First-principles data

Compound & Symmetry & System & Method & Theoretical energy band gap [eV] \\
\hline
monoclinic Na5CuO4 & C2/m, monoclinic & - & HSE12s & 2.80 \\
beta-CoGa & - & - & SCAN & 0.00 \\
Ga7P3As2Sb2 & R3m & +1.2% shear strain between [11-20] and [0001] & DFT (LDA) & 0.00 \\
monoclinic Ba2Ca2Zn2Bi3As & Cm, monoclinic & - & DFT (PBEsol) & 0.00 \\